Calculated properties

At the r2SCAN+D4 level, InGa3Te2SeS (space group Cm, monoclinic) (remark: doubtful: it includes the strain energy of another functional's geometry) shows a ΔE_mix vs. Cm In4Te2SeS and Cm Ga4Te2SeS of 41.49 meV per atom.